DFT results

hydroxylated m-ZrO2(-111) at a bridging OH coverage of 4.5 nm⁻², P atom (bonded to 3 H, and to Zr of the surface) of intact adsorbed PH3, θ = 0.75 nm⁻² | HSE06 ΔSCF on r2SCAN+rVV10 geometries (remark: not checked against measurements) | core-level P 2p3/2 binding-energy shift (relative to P bonded to 3 H in gaseous PH3) -0.80 eV